Computed values

InSeI (C2/m)
functional: HSE06+D3(BJ)
Γ-point frequency of the computational cell's topmost phonon branch: 231.0 cm⁻¹

RbCsPdC$_{2}$ (P3m1)
functional: r²SCAN
calculated VBM–CBM gap: 1.79 eV